{"formula": "Cu2MgGeTe4", "sg": "I-42m", "case": "Mg on Cu's site, in the growth that favours it most", "xc": "r2SCAN+rVV10 with HSE06 band edges", "formation energy with the Fermi level at midgap [eV]": 0.54}
{"formula": "Zn₃BeSe₄", "sg": "P4̄3m", "case": "nitrogen incorporated on the selenium sublattice, in the growth that favours it most", "xc": "r2SCAN with HSE06 band edges", "formation energy with the Fermi level at midgap [eV]": 2.15}
{"formula": "Cu₂P₇", "sg": "C2/m", "case": "arsenic incorporated on the phosphorus sublattice, site 8j at 0.12 0.34 0.17, in the growth that favours it most", "xc": "r2SCAN with HSE06 band edges", "formation energy with the Fermi level at midgap [eV]": -0.02}
{"formula": "TlHgGaF₆", "sg": "P312", "case": "thallium-on-mercury antisite, in the growth that favours it most", "xc": "r2SCAN with HSE06 band edges", "formation energy with the Fermi level at midgap [eV]": 0.30}
{"formula": "C₂₀H₄F₁₀O₆", "sg": "P2₁/c", "case": "vacant carbon site, site 4e at 0.33 0.7 0.42, in the growth that favours it most", "xc": "r2SCAN+rVV10 with HSE06 band edges", "formation energy with the Fermi level at midgap [eV]": -0.05}
{"formula": "Cd5TeS4", "sg": "I-4m2", "case": "In on Cd's site, site 4e at 0 0 0.19, in the growth that favours it most", "xc": "r2SCAN+rVV10 with HSE06 band edges", "formation energy with the Fermi level at midgap [eV]": -0.26}
{"formula": "MgHfN₂", "sg": "I4₁/amd", "case": "lithium incorporated on the magnesium sublattice, in the growth that favours it most", "xc": "r2SCAN with HSE06 band edges", "formation energy with the Fermi level at midgap [eV]": 1.00}
{"formula": "zinc-blende InP", "sg": "F-43m", "case": "interstitial P, in the growth that favours it most", "xc": "r2SCAN+rVV10 with HSE06 band edges", "formation energy with the Fermi level at midgap [eV]": 2.99}